Calculated properties

formula  space group  system  method  remark  result
gas-phase ligand exchange between AlH<sub>2</sub>Cl and BH<sub>3</sub> to form AlH<sub>3</sub> and BH<sub>2</sub>Cl  -  -  collision-limit rate theory on PBE0-D3(BJ)//ωB97X-D3(BJ)  not checked against measurements; no saddle was found, and the real rate may be far lower; the pair may be trapped as a complex  log10 of the upper-bound bimolecular rate constant in cm³/(molecule·s) at 100 °C (high-pressure limit) -17.7; log10 of the upper-bound bimolecular rate constant in cm³/(molecule·s) at 200 °C (high-pressure limit) -15.9; log10 of the upper-bound bimolecular rate constant in cm³/(molecule·s) at 300 °C (high-pressure limit) -14.7; log10 of the upper-bound bimolecular rate constant in cm³/(molecule·s) at 400 °C (high-pressure limit) -13.8
H interstitial in an amorphous Ga-Zn mixed oxide (Ga:Zn = 5:1 by moles of metal)  -  sample mean  HISS + transition-state theory with r2SCAN prefactors  a learned potential made the glass; the activation energy is too high, to judge by measurements  defect diffusivity at 100 °C in charge state +1, as log10(D in cm²/s) -20.5
aqueous reaction in which the ClO⁻ anion oxidizes the silicon–germanium bond of the SiGe model cluster SiH(GeH<sub>3</sub>)<sub>2</sub>-GeH<sub>3</sub>  -  1 M etchant, +3 explicit H2O, multi-step oxidation  PBE0-D3(BJ)/SMD//B3LYP-D4  this method missed its lab check; the change with temperature is unreliable; only the oxidant's O transfer was searched, and its Cl transfer may be much faster; ωB97M-V's barriers for Ge and SiGe are far above those from measured etch rates  base-10 logarithm of the per-bond Eyring rate in s⁻¹ at 80 °C and an etchant concentration of 1 mol L⁻¹ 2.7
amorphous multicomponent oxide with In, Ga and Zn cations in a mole ratio of 1:3:2  -  O atom (bonded to 3 Ga; 2.81 Å from the defect) at an O vacancy holding two H (charge 0; as two H on metals; the missing O was bonded to 1 Ga and 3 Zn; nearest metals Zn at 1.7 Å, Zn at 2.0 Å, Ga at 2.3 Å, Zn at 2.9 Å and Ga at 3.2 Å)  DFT-r2SCAN  not checked against measurements; a learned potential made the glass; with the core hole its sign may differ  ΔE<sub>B</sub>(O 1s, initial state) with respect to the pristine-film O average -0.08 eV; initial-state O 1s core-level binding energy shift relative to the same atom in the defect-free structure 0.28 eV
nickel thermal ALD on the Ni(111) surface by alternating Ni(CH<sub>2</sub>CHCH<sub>2</sub>)<sub>2</sub> and O<sub>2</sub> pulses  -  doses: 10 Pa for 2 s then 100 Pa for 10 s, with 5 s purges  a mean-field microkinetic model on optB88-vdW//rev-vdW-DF2 (worse than guessing on published processes)  this model missed its lab check; the growth of metal is probably false, as such processes give oxides; the model has no sink for the precursor's carbon, so any that stays limits growth; saturation is unsure, as dense layers rebuild the surface  low-temperature edge of the ALD window for temperatures scanned from 50 to 400 °C 150 °C
W  Im-3m  randomly placed Nb atoms on W sites, 6.0 per 100 lattice sites  DFT-PBEsol  -  typical d<sub>NN</sub>(Nb–Nb) 3.24 Å; typical distance d(Nb–W) to the closest W atom 2.73 Å; typical d<sub>NN</sub>(W–W) 2.71 Å
Al2SbAs  P-4m2  interstitial Zn, an ordered alloy  G0W0@r2SCAN + r2SCAN+rVV10 relaxation energies  a lower state may be missing; spin-orbit coupling matters here, and is left out; not converged with the cell's size; not checked against measurements  (+2/+1) level relative to the valence band maximum 0.48 eV; (+1/0) level relative to the valence band maximum 1.03 eV
bare Ge(100), with buckled dimers (p(2×2))  -  surface Ge atom (bonded to 3 Ge, and to Cl of the adsorbate; 0.5 Å below the adsorbate-free surface's top heavy atom) beside the adsorbed product of the step AlCl3 → AlCl2* + Cl*, coverage 0.78 per nm²  r2SCAN ΔSCF on r2SCAN+rVV10 geometries  its lab check passed, but had no case like this; a 3p hole stands in for the 3d one; the product may have lower forms  Ge 3d5/2 core-level binding energy (CLBE, from the surface's pre-adsorption vacuum level, aligned to one measured peak) 34.33 eV; Ge 3d5/2 relative binding energy (substrate line set to zero) 0.53 eV; ΔBE_initial(Ge 3d5/2) vs. substrate peak 0.34 eV; ΔBE_final(Ge 3d5/2) vs. substrate peak 0.19 eV
amorphous SiO<sub>2</sub> surface carrying 4.1 × 10¹⁴ OH/cm²  -  band of the antisymmetric Si-O stretch of OH bonded to Si (one mode per cell) at the reacting site before the step (O)2Hf(NEtMe)2* + H2O → (O)2Hf(NEtMe)(OH)* + HNEtMe (earlier: Hf(NEtMe)4 binds at O-H and loses NEtMe as HNEtMe, then the grafted group loses NEtMe as HNEtMe to another O-H), computational cell 1.5 nm² in area  DFT-PBEsol  not checked against measurements; one small patch, and a learned potential made the glass; rough, from few k-points  infrared intensity per cell, sum of the two in-plane polarizations 26 km/mol
AlOF (amorphous)  -  ligand transfer F* + SiCl(CH3)3 → Cl* + SiF(CH3)3, which hands Cl to a top Al atom (originally bonded to 4 F and 2 O), periodic surface cell, 1.39 nm² in area  HSE06-D3(BJ)//r2SCAN+rVV10  r2SCAN+rVV10 missed its lab check on barriers; one site of one small amorphous model; the starting site has a lower form  intrinsic activation energy (relative to the adsorbed reactant) 1.16 eV; relative energy of the transition state, with the separated reactants as zero 0.43 eV; energy barrier of the back reaction from the adsorbed products 1.85 eV
non-crystalline InGaZnO<sub>4</sub> bearing 6.9 surface OH groups per nm²  -  reaction O-H* + AlEt3 → O-AlEt2* + C2H6 (first ligand exchange), simulation box cross-sectional area: 1.16 nm2  HSE06-D3(BJ)//r2SCAN+rVV10  one patch of a glass that a learned potential made  calculated band gap of the thin slab before the reaction step (surface states included) 3.00 eV; E<sub>HOMO</sub> − E<sub>vac</sub> of the slab before the reaction step -6.69 eV; pre-reaction slab LUMO (vs. vacuum) -3.68 eV; calculated electronic gap of the thin slab model with its surface states in the TS structure 2.27 eV; calculated thin-slab band gap including surface states after the reaction and removal of any gaseous product 2.04 eV; top of the slab's occupied states referenced to vacuum after the step once any gaseous product has left -6.24 eV
alpha-Al<sub>2</sub>O<sub>3</sub>  -  carbon–lanthanum defect pair (C<sub>Al</sub>–La<sub>Al</sub>), charge +1, C1 symmetry, local vibrational mode: the 2nd highest of 3  RPBE at r2SCAN's lattice  its lab check passed, but had no case like this  harmonic wavenumber ν̃ 1375 1/cm